With RPBE at r2SCAN's lattice, we obtain for La_Zr–C_O in m-zirconia (charge 0, at a 4-fold site of O, C1 symmetry, local vibrational mode: the highest of 2, mainly a stretch of O-C) (remark: its lab check passed, but had no case like this) a harmonic vibrational frequency of 1036 cm⁻¹.